r²SCAN run on monoclinic UCa4N4 (space group C2/m) finished: effective mass of electrons = 2.60 m0
r²SCAN run on YSc5Al6 (space group Immm) finished: average atomic basin volume of yttrium from Bader analysis = 16.9 Å³, average atomic basin volume of scandium from Bader analysis = 12.8 Å³, average atomic basin volume of aluminum from Bader analysis = 26.2 Å³
r²SCAN run on monoclinic Ag2Y6N (space group P2_1/c) finished: silver electric field gradient (Vzz) = -2.50 ×10²¹ V/m², EFG asymmetry parameter η at the Ag site = 0.74, nitrogen electric field gradient (Vzz) = 0.24 ×10²¹ V/m², EFG asymmetry parameter η at the N site = 0.92, N quadrupolar coupling constant CQ (absolute value) = 0.118 MHz, highest ν_NQR(N) = 0.116 MHz
r2SCAN+rVV10 run on triclinic C15H12O7 (space group P-1) finished: calculated VBM–CBM gap = 2.7 eV
r²SCAN run on tetragonal ZnPd2Sc3 (space group P4/mmm) finished: L* = 72, redness (a*) = 9, CIELAB yellow-blue coordinate b* = 16, CIELAB chroma C* = 18
r2SCAN+U run on monoclinic InCoBa2O5 (space group P2_1) finished: mh* along b = 3.0 m0, effective mass of holes at 6° to the a-axis = 6.5 m0, m* of holes at 6° from the normal to (001) = 34 m0
r²SCAN run on cubic antiperovskite AgMn3N finished: enthalpy of formation = -0.3 eV/atom
r2SCAN+rVV10 run on ikaite (CaCO3·6H2O) finished: stiffness matrix element C46 = -0.1 GPa